Crystal, Space group, Functional, Result
RaThP2, R-3m, r2SCAN+rVV10, Th 6d orbital occupancy per atom 2.4; Th 5f orbital occupancy per atom 0.5; occupied Th 5f band centre relative to the VBM -0.74 eV; P 3p orbital occupancy per atom 4.2; occupied P 3p band centre relative to the VBM -1.17 eV
Mn2Co2Ni2InGa, P-4m2, DFT (r2SCAN), CIELAB lightness L* 78; CIE 1976 a* coordinate -1; CIE 1976 b* coordinate 12; CIELAB chroma 12
SrNiSn2, R-3m, DFT (r2SCAN), worst-axis resistivity scaling figure of merit ρ0 × λ 30.9 ×10⁻¹⁶ Ω m²
Ba4Se3Br, I4/mmm, r2SCAN+rVV10, Ba 5p orbital occupancy per atom 6.0; Ba 5p-band center vs. EF (occupied states) -14.79 eV; Se 4p orbital occupancy per atom 5.4; Se 4p-band center vs. EF (occupied states) -3.69 eV; Br 4p orbital occupancy per atom 5.7; Br 4p-band center vs. EF (occupied states) -6.39 eV